With transition-state theory on HSE06-D3(BJ)//r2SCAN+rVV10, we obtain for the reaction As(CH3)3(g) → As(CH3)2* + CH3* (dissociative adsorption; As(CH3)2 goes to the As atom and CH3 to the Al atom) at two bonded surface atoms (bare Al and bare As) on clean (110) AlAs (simulation box cross-sectional area: 1.36 nm2) (remark: r2SCAN+rVV10 missed its lab check on barriers) a log10(r/s⁻¹) per free site from the gas at 1 Torr and 400 °C of -3.7, a log10(r/s⁻¹) per free site from the gas at 1 Torr and 550 °C of -2.8, a log10(r/s⁻¹) per free site from the gas at 1 Torr and 700 °C of -2.1, a decadic logarithm of the unimolecular rate constant (s⁻¹) for reaction of the adsorbed complex at 400 °C of -2.9, a decadic logarithm of the unimolecular rate constant (s⁻¹) for reaction of the adsorbed complex at 550 °C of 0.0 and a decadic logarithm of the unimolecular rate constant (s⁻¹) for reaction of the adsorbed complex at 700 °C of 2.1.
With transition-state theory on HSE06-D3(BJ)//r2SCAN+rVV10, we obtain for the reaction H2O(g) → OH* + H* (dissociative adsorption) at the two atoms of one dimer (bare C and bare C) on diamond(001)-2x1, H-covered except at the site (slab model with a 1.01 nm² lateral cell) (remark: r2SCAN+rVV10 missed its lab check on barriers) a log10(rate/s⁻¹) per free site from the gas at 1 Torr, 700 °C of -1.3, a log10(rate/s⁻¹) per free site from the gas at 1 Torr, 900 °C of -0.6, a log10(rate/s⁻¹) per free site from the gas at 1 Torr, 1100 °C of -0.1 and a log k (base 10, s⁻¹) referenced to the adsorbed state, T = 700 °C of 5.9.
With transition-state theory on rev-vdW-DF2//r2SCAN+rVV10, we obtain for the ligand transfer F* + SiCl4 → Cl* + SiFCl3, which hands Cl to the added Zr atom (originally bonded to 6 F; already with 1 Cl in place of as many F) on β-ZrF4(100) with one added ZrF4 unit (1.54 nm² cell) (remark: r2SCAN+rVV10 missed its lab check on barriers) a log10(rate/s⁻¹) per free site, from the gas at 1 Torr and 150 °C of -4.3, a log10(rate/s⁻¹) per free site, from the gas at 1 Torr and 250 °C of -3.5, a log10(rate/s⁻¹) per free site, from the gas at 1 Torr and 350 °C of -2.9, a common logarithm of the elementary-step rate constant in s⁻¹ at 150 °C, referenced to the adsorbed state of 3.2, a common logarithm of the elementary-step rate constant in s⁻¹ at 250 °C, referenced to the adsorbed state of 4.8 and a common logarithm of the elementary-step rate constant in s⁻¹ at 350 °C, referenced to the adsorbed state of 5.8.
With transition-state theory on r2SCAN+rVV10, we obtain for the reaction N-H* + InMe3 → N-InMe2* + CH4 (first ligand exchange) on amorphous Si3N4 with 4.3 NH2 and 4.3 NH per nm² (simulation box cross-sectional area: 1.16 nm2) (remark: this method missed its lab check on barriers; its edge-sharing tetrahedra may be unusually reactive; one patch of a glass that a learned potential made) a log10(r/s⁻¹) per free site from the gas at 1 Torr and 200 °C of 2.1, a log10(r/s⁻¹) per free site from the gas at 1 Torr and 300 °C of 1.8, a log10(r/s⁻¹) per free site from the gas at 1 Torr and 400 °C of 1.6, a decadic logarithm of the unimolecular rate constant (s⁻¹) for reaction of the adsorbed complex at 100 °C of -0.8, a decadic logarithm of the unimolecular rate constant (s⁻¹) for reaction of the adsorbed complex at 200 °C of 2.2 and a decadic logarithm of the unimolecular rate constant (s⁻¹) for reaction of the adsorbed complex at 300 °C of 4.1.
With transition-state theory on r2SCAN+rVV10, we obtain for the reaction Co(CO)3(NO) → Co(CO)2(NO)* + CO (neutral ligand's displacement) on hydroxylated α-cristobalite SiO₂(101) with 4.9 single silanols per nm² (slab model with a 1.63 nm² lateral cell) (remark: not checked against measurements) a log10(rate/s⁻¹) per free site from the gas at 1 Torr, 100 °C of -10.8, a log10(rate/s⁻¹) per free site from the gas at 1 Torr, 200 °C of -8.2, a log10(rate/s⁻¹) per free site from the gas at 1 Torr, 300 °C of -6.5, a log10(rate/s⁻¹) per free site from the gas at 1 Torr, 400 °C of -5.2, a log k (base 10, s⁻¹) referenced to the adsorbed state, T = 100 °C of -5.0 and a log k (base 10, s⁻¹) referenced to the adsorbed state, T = 200 °C of -1.1.
With transition-state theory on HSE06-D3(BJ)//r2SCAN+rVV10 with a ωB97M-V cluster correction, we obtain for the etch step (*Si)3Si(OCH3) + HF(g) → (*Si)2SiF(OCH3) + *SiH (HF breaking the Si-Si back bond) on H-terminated Si(111) (one H per surface Si atom) (simulation box with 1.15 nm² in-plane area) (remark: r2SCAN+rVV10 missed its lab check on barriers) a log10(r/s⁻¹) for barrier crossing per vacant site from the gas at 1 Torr and 25 °C of -25.1, a log10(r/s⁻¹) for barrier crossing per vacant site from the gas at 1 Torr and 250 °C of -13.1, a log10(r/s⁻¹) for barrier crossing per vacant site from the gas at 1 Torr and 600 °C of -6.6, a decadic logarithm of the barrier-crossing rate constant in s⁻¹ from the adsorbed state at 25 °C of -21.4, a decadic logarithm of the barrier-crossing rate constant in s⁻¹ from the adsorbed state at 250 °C of -6.8 and a decadic logarithm of the barrier-crossing rate constant in s⁻¹ from the adsorbed state at 600 °C of 0.9.
With transition-state theory on r2SCAN+rVV10, we obtain for the reaction SiH3CH3(g) → SiH3* + CH3* (dissociative adsorption; the two halves go to neighbouring atoms of two dimers in one row) at whichever two nearby dimer atoms give the lowest path (bare Ge and bare Ge) on 2×1-reconstructed clean Ge(001) (slab model with a 2.56 nm² lateral cell) (remark: this method missed its lab check on barriers; a lower path may exist) a log10(rate/s⁻¹) per free site from the gas at 1 Torr, 300 °C of -7.2, a log10(rate/s⁻¹) per free site from the gas at 1 Torr, 400 °C of -5.9, a log10(rate/s⁻¹) per free site from the gas at 1 Torr, 500 °C of -5.0, a log k (base 10, s⁻¹) referenced to the adsorbed state, T = 300 °C of -0.6, a log k (base 10, s⁻¹) referenced to the adsorbed state, T = 400 °C of 1.2 and a log k (base 10, s⁻¹) referenced to the adsorbed state, T = 500 °C of 2.6.
With transition-state theory on RPBE//r2SCAN+rVV10, we obtain for the reaction W(CO)6 → W(CO)5* + CO (neutral ligand's displacement) on α-Al₂O₃(0001), hydroxylated, 15.3 bridging OH groups/nm² (slab model with a 1.37 nm² lateral cell) (remark: not checked against measurements; a lower path may exist) a log10(rate/s⁻¹) per free site from the gas at 1 Torr, 100 °C of -29.9, a log10(rate/s⁻¹) per free site from the gas at 1 Torr, 200 °C of -23.4, a log10(rate/s⁻¹) per free site from the gas at 1 Torr, 300 °C of -19.0 and a log10(rate/s⁻¹) per free site from the gas at 1 Torr, 400 °C of -16.0.
Calculations on the reaction Zn(C2H5)2(g) + H* → ZnC2H5* + C2H6(g) (exchange with a surface group; the molecule's C atom bonds to the surface group's H atom, and the rest of the molecule stays on the surface) at a surface N adatom on H-covered InN(0001) surface with (2×2) periodicity and N adatoms (slab model with a 1.30 nm² lateral cell) with transition-state theory on HSE06-D3(BJ)//r2SCAN+rVV10 (remark: not checked against measurements; a barrierless path may exist; a higher saddle may lie on the way) yield a log10(rate/s⁻¹) per free site from the gas at 1 Torr, 400 °C of 1.6, a log10(rate/s⁻¹) per free site from the gas at 1 Torr, 550 °C of 1.4, a log10(rate/s⁻¹) per free site from the gas at 1 Torr, 700 °C of 1.3, a log10 k_int (k_int in s⁻¹, from an intermediate) at 400 °C of 0.3, a log10 k_int (k_int in s⁻¹, from an intermediate) at 550 °C of 2.6 and a log10 k_int (k_int in s⁻¹, from an intermediate) at 700 °C of 4.2.
With transition-state theory on ωB97M-V//r2SCAN+rVV10, we obtain for the reaction C2H2(g) → C2H2* (addition to dangling bonds; one C atom bonds to the bare site) at a bare Si atom on otherwise H-saturated 3C-SiC(001)-2×1 slab (neighbouring Si site occupied by H, cell area 1.52 nm²) (remark: r2SCAN+rVV10 missed its lab check on barriers) a log10(rate/s⁻¹) per free site from the gas at 1 Torr, 1100 °C of 3.9, a log10(rate/s⁻¹) per free site from the gas at 1 Torr, 1350 °C of 4.0 and a log10(rate/s⁻¹) per free site from the gas at 1 Torr, 1600 °C of 4.1.
With transition-state theory on RPBE//r2SCAN+rVV10, we obtain for the reaction O-Ta(NtBu)(NEt2)2* + H2O → O-Ta(NtBu)(NEt2)(OH)* + HNEt2 (co-reactant's ligand exchange; following O-H* + Ta(NtBu)(NEt2)3 → O-Ta(NtBu)(NEt2)2* + HNEt2; the grafted Ta is bonded to two O of the surface) on hydroxylated monoclinic HfO2(-111), with 2.3 terminal OH and 2.3 bridging OH per nm² (1.31 nm² cell) (remark: r2SCAN+rVV10 missed its lab check on barriers; a higher saddle may lie on the way; the barrier may be largely the molecule's release from another site) a log10(rate/s⁻¹) per free site from the gas at 1 Torr, 200 °C of -0.9, a log10(rate/s⁻¹) per free site from the gas at 1 Torr, 300 °C of -0.5, a log10(rate/s⁻¹) per free site from the gas at 1 Torr, 400 °C of -0.1, a log k (base 10, s⁻¹) referenced to the adsorbed state, T = 100 °C of 4.1, a log k (base 10, s⁻¹) referenced to the adsorbed state, T = 200 °C of 5.9 and a log k (base 10, s⁻¹) referenced to the adsorbed state, T = 300 °C of 7.1.
Calculations on the etch step Cl2(g) → Cl (held as an anion, near the surface but with no covalent bond to it) + Cl (on the site's own Ge and its neighbour Si), with the surface's Ge-Si (the named bond) parted (the first reaction of Cl2 near the Ge-Si dimer bond of (*Si)2(*SiCl)GeCl) on Si₀.₅Ge₀.₅(100)-(2×1) with its dimer atoms each bearing one Cl (near the site: one Si atom starts bonded to Cl at 2.04, Ge at 2.38, Ge at 2.39, Ge at 2.46 Å, 1.22 nm² cell) with transition-state theory on RPBE//r2SCAN+rVV10 (remark: r2SCAN+rVV10 missed its lab check on barriers; another bond may react more easily; one random arrangement of the alloy) yield a log10(rate/s⁻¹) per free site, from the gas at 1 Torr and 25 °C of -17.3, a log10(rate/s⁻¹) per free site, from the gas at 1 Torr and 250 °C of -8.8 and a log10(rate/s⁻¹) per free site, from the gas at 1 Torr and 600 °C of -4.2.